We ran HSE06 on vanadium replacing Si in β-Si₃N₄ (charge 0, spin 1/2, about Cs symmetry, nucleus: Si with 4 N at 1.72 to 1.74 Å, 3.05 Å from the atom with the most spin, mean of 2 alike) (remark: the isotropic part lacks core polarization) and found that its ²⁹Si HFC Axx (principal value of smallest magnitude) is -18.7 MHz, its median-magnitude eigenvalue of A(²⁹Si) is -19.0 MHz and its ²⁹Si A-tensor eigenvalue of greatest magnitude is -22.3 MHz.
We ran HSE06 on As_Si–Cl_C in 4H-SiC (4H polytype, charge +1, spin 1/2, on the hexagonal site of C and the hexagonal site of Si, about Cs symmetry, nucleus: Si with 4 C at 1.88 to 1.90 Å, 2.65 Å from the atom with the most spin, mean of 2 alike) (remark: the isotropic part lacks core polarization) and found that its ²⁹Si HFC Axx (principal value of smallest magnitude) is -24.6 MHz, its median-magnitude eigenvalue of A(²⁹Si) is -24.9 MHz and its ²⁹Si A-tensor eigenvalue of greatest magnitude is -28.3 MHz.
When S_Si–Sb_Si in c-Si (charge 0, spin 1/2, about C3v symmetry, nucleus: Si with 4 Si at 2.34 to 2.36 Å, 5.83 Å from the atom with the most spin, mean of 3 alike) is calculated with HSE06 (remark: the cell is far too small for this state; the isotropic part lacks core polarization), the ²⁹Si HFC Axx (principal value of smallest magnitude) is -19.5 MHz, the median-magnitude eigenvalue of A(²⁹Si) is -19.7 MHz and the ²⁹Si A-tensor eigenvalue of greatest magnitude is -20.7 MHz.